Simulation summary

1. tetragonal ordered Sn0.25Si0.75 [#122]: vdW-DF-cx (remark: doubtful: the cell and its end members may not have kept one structure) mixing energy relative to Sn and Si in the I41/amd structure 115.0 meV atom⁻¹